{"compound": "rhombohedral ordered Ga0.5Al0.5Sb0.5As0.5", "space_group": "R3m, no. 160", "method": "DFT-r2SCAN", "ρ [g/cm3]": 4.710, "⟨dNN⟩ [Å]": 2.513, "a [Å]": 4.177, "unit-cell edge length c [Å]": 20.54, "Sb-site bond length averaged over the 4 nearest neighbours [Å]": 2.618}